r2SCAN+rVV10 predicts that Na4Ac3SbS8 [R-3m] has an electron mass (in the ab plane) of 0.40 m_e and an electron mass (along c) of 0.66 m_e. r2SCAN+rVV10 gives K2Sr3I8 [C2/m] an electron mass (along b) of 0.41 m_e, an electron mass (at 4° from c) of 0.59 m_e and an electron mass (at 4° from the normal to the bc plane) of 1.0 m_e. r2SCAN+rVV10 gives ordered Mg0.75Zn0.25Br2 [R-3m] an electron mass (in the ab plane) of 0.38 m_e and an electron mass (along c) of 0.54 m_e. r2SCAN meta-GGA gives Ag2Bi2PdO6 [C2/m] an electron mass (at 13° from [101]) of 0.46 m_e, an electron mass (at 9° from [10−1]) of 0.83 m_e and an electron mass (along b) of 1.6 m_e. r2SCAN+rVV10 predicts that WO(Se2O5)(SeO3) [Cc] has an electron mass (at 11° from the normal to the ab plane) of 1.2 m_e, an electron mass (at 11° from a) of 4.5 m_e and an electron mass (along b) of 4.9 m_e. r2SCAN+rVV10 predicts that (O2)Bi2F6 [Cmce] has an electron mass (along a) of 3.2 m_e, an electron mass (along c) of 22 m_e and an electron mass (along b) of 36 m_e. r2SCAN meta-GGA predicts that Bi2SiO5 [C2/c] has an electron mass (at 3° from [10−1]) of 0.76 m_e, an electron mass (along b) of 0.92 m_e and an electron mass (at 15° from [101]) of 1.4 m_e. r2SCAN+rVV10 gives LiBaDyTe3 [Cmcm] an electron mass (along a) of 0.26 m_e, an electron mass (along b) of 0.55 m_e and an electron mass (along c) of 0.74 m_e. r2SCAN meta-GGA gives Na2TiOS2 [P21/c] an electron mass (at 6° from c) of 4.1 m_e, an electron mass (along b) of 11 m_e and an electron mass (at 6° from the normal to the bc plane) of 12 m_e. r2SCAN+rVV10 predicts that Zn3AsIBr2 [Pm] has an electron mass (along b) of 0.22 m_e, an electron mass (at 4° from the normal to the bc plane) of 0.24 m_e and an electron mass (at 4° from c) of 0.29 m_e. r2SCAN meta-GGA gives Gd3SbO7 [Cmcm] an electron mass (along a) of 0.61 m_e, an electron mass (along b) of 0.61 m_e and an electron mass (along c) of 0.63 m_e. r2SCAN meta-GGA predicts that SrZnMnSe3 [Cmcm] has an electron mass (along a) of 0.34 m_e, an electron mass (along b) of 1.6 m_e and an electron mass (along c) of 2.8 m_e. r2SCAN+rVV10 predicts that Ba2AcPaAs4 [P2/m] has an electron mass (at 2° from [101]) of 0.34 m_e, an electron mass (along b) of 0.36 m_e and an electron mass (at 4° from [10−1]) of 0.96 m_e. r2SCAN+U predicts that Cs2RbV3F12 [P-1] has an electron mass (at 9° from [01−1]) of 48 m_e. r2SCAN meta-GGA predicts that Ba6Bi2Al12O27 [R3] has an electron mass (in the ab plane) of 3.7 m_e and an electron mass (along c) of 1.0 m_e. r2SCAN meta-GGA gives Li7PaO6 [P1] an electron mass (at 17° from a) of 31 m_e and an electron mass (at 16° from the normal to the ac plane) of 42 m_e.